Computed values

We ran PET-MAD-S 1.6+D3(BJ) (machine-learned potential) on TaRuP (F-43m) and found that its shear modulus (Hill average) is 80.25 GPa, its Young's modulus (Hill average) is 215.4 GPa, its elastic constant C11 is 317.3 GPa, its elastic constant C12 is 182.8 GPa, its elastic constant C44 is 90.32 GPa and its Poisson's ratio (Hill average) is 0.342.
Experiment gives unstrained As2Se3 (monoclinic, P21/c) an optical gap of 2.0 eV (single crystal, 10 K, direct-transition fit to absorption edge). We ran HSE12 on monoclinic arsenic triselenide (P2_1/c) (+0.75% biaxial strain in the (010) plane) and found that its calculated band gap is 2.35 eV.